Simulation summary

## pair of bare Ru(0001) and, as its reference, amorphous HfO2 with 6.7 OH/nm², initial uptake of HfCl4 after the inhibitor N,N-dimethylaniline (100 Pa; a layer with a one-molecule gap in each cell wherever it stays), 10 Pa precursor partial pressure
transition-state theory on r2SCAN+rVV10 (no better than guessing on published processes) results
remark: this method missed its lab check on sticking probabilities; first steps on ideal surfaces, not a film's selectivity; one patch of a glass that a learned potential made; this approach missed its lab check on selectivity; uptake on HfO2 may be too high; uptake on Ru(0001) may be too high
log10 of the uptake rate ratio of Ru(0001) to HfO2 at 150 °C: 0.0
log10 of the uptake rate ratio of Ru(0001) to HfO2 at 250 °C: 0.0
log10 of the uptake rate ratio of Ru(0001) to HfO2 at 350 °C: 0.0